First-principles data

r2SCAN+U gives the (0001) surface plane of ilmenite-type ZnMnO3 (top layer Zn, then 3 O) a moment within spheres of topmost atoms (Mn) of 2.60 μB.
r2SCAN+U predicts that the (010) surface of ZnMnSiO4 (Cmcm) (ending in half a plane of O over Zn) has a moment within spheres of topmost atoms (Mn) of 4.18 μB.
r2SCAN+rVV10 predicts that the (001) surface plane of PbYb2S4 (Pnma, orthorhombic) (top layer Pb, then S, S and 2 Yb) has a moment within spheres of topmost atoms (Yb) of 0.33 μB.
r²SCAN predicts that the (10-10) surface of CeGa2 (P6/mmm) (ending in half a plane of Ce over Ga) has a moment within spheres of topmost atoms (Ce) of 0.99 μB.